Crystal, Space group, Functional, L* value, a*, CIE 1976 b* coordinate, C* value in CIELAB color space
Sr2Ag3AuAl4, P-4m2, r2SCAN meta-GGA, 87, -2, 5, 6
intermetallic CaLaAgAl, F-43m, r2SCAN meta-GGA, 81, -7, 1, 7
intermetallic Sr2Pt5Cu5, Pmmm, r2SCAN meta-GGA, 82, 0.00, 3, 3
intermetallic CaMgPtSn, Amm2, r2SCAN meta-GGA, 75, 2, 1, 3
Ba2OSc2Si2, I4/mmm, r²SCAN+rVV10, 69, -6, 4, 8
thallium copper sulfide (TlCu2S2), I4/mmm, r2SCAN meta-GGA, 63, -8, 10, 13
cesium silver tin chloride (Cs3AgSn2Cl9), P-3m1, r²SCAN+rVV10, 40, 14, -11, 17
Ba2Ag3GaAl4, P-4m2, r2SCAN meta-GGA, 82, 4, 10, 11
intermetallic Ti3Fe2Rh, P4/mmm, r2SCAN meta-GGA, 77, 3, 2, 4
Sc2PdSe, Cmcm, r2SCAN meta-GGA, 66, 5, 0.00, 5
copper gold silicide (Cu2Au5Si), Cmcm, r2SCAN meta-GGA, 85, 2, 9, 9
intermetallic BaYPt2, P4/mmm, r2SCAN meta-GGA, 76, 1, -3, 3